Computed values

According to rev-vdW-DF2, the dissociation of adsorbed CH₃NCH into adsorbed CH₃N and CH on the Al-terminated NiAl(100) surface has a TS C···N distance (bond cleavage) of 2.66 Å, a modulus of the imaginary harmonic frequency of the transition structure on a rigid slab of 216 cm-1, a Bader charge on the adsorbate in the transition state (net) of -2.75 e and a ZPE(TS) − ZPE(reactant state) of -0.10 eV.